low-density non-crystalline InGaZnO4 (mass density 5.53 g/cm³), In atom (bonded to 5 O; 3.90 Å from the defect) at interstitial H (charge -1; as H on metal; nearest metals In at 1.9 Å, In at 2.0 Å, Zn at 2.2 Å, Ga at 3.2 Å and Zn at 3.3 Å) / HSE06 on r2SCAN geometries (remark: such values missed their lab check, which had only other elements; a learned potential made the glass; usually not the lowest form at this charge) / ¹¹⁵In quadrupolar coupling constant C_Q: -206 MHz